{"formula": "Zr2O3", "sg": "Pnma", "xc": "r²SCAN+rVV10", "calculated lowest direct bandgap [eV]": 0.47}
{"formula": "BaPb2", "sg": "P-3m1", "case": "start: HSE06", "xc": "G0W0@HSE06 with spin-orbit coupling", "G₀W₀ margin of the topological class [eV]": 0.13, "signed inversion gap at the G0W0 level (negative when bands are inverted) [eV]": -2.85}
{"formula": "ordered GeSe0.5S0.5", "sg": "Pmc21", "case": "(001) face", "xc": "r²SCAN+rVV10", "E_surf [J/m^2]": 0.26}
{"formula": "B9Cu4Se9", "sg": "P-1", "case": "(001) face", "xc": "r²SCAN", "E_surf [J/m^2]": 0.15}
{"formula": "InGeSbTe4", "sg": "Pnma", "xc": "HSE", "calculated band-gap energy [eV]": 0.31}
{"formula": "MoN2Ni", "sg": "P63/mmc", "case": "compare: mixture", "xc": "LDA", "calculated LDA band gap [eV]": 0.00}
{"formula": "CrLu2O12Th3", "sg": "P-42m", "case": "temperature: 300", "xc": "r²SCAN", "lattice contribution to the c-axis thermal conductivity at 300 K from Boltzmann transport theory at the r2SCAN level [W m⁻¹ K⁻¹]": 2.64}
{"formula": "B3 zinc(II) oxide", "case": "temperature: 300, grain: 20", "xc": "Boltzmann equation in the hybrid HSE06", "mean phonon thermal conductivity at 300 K from Boltzmann transport with the HSE06 hybrid functional [W m⁻¹ K⁻¹]": 59.90, "lowest principal lattice thermal conductivity (LTC) at 300 K from an HSE06 phonon BTE calculation [W m⁻¹ K⁻¹]": 59.90, "κph anisotropy ratio (max/min, 300 K, HSE06-BTE)": 1.00, "average phonon linewidth-to-frequency ratio at 300 K from the Boltzmann transport equation with HSE06 [%]": 0.82, "coherence (tunnelling) conductivity normalised to total κL at 300 K (HSE06 + BTE) [%]": 0.66, "HSE06 mean lattice thermal conductivity κ_lat at 300 K including boundary scattering in 20 nm grains [W m⁻¹ K⁻¹]": 11.9, "lab value": "ZnO (P63mc): thermal conductivity = 60 W/(m K) (ceramic, 298 K, 0.5% porosity)"}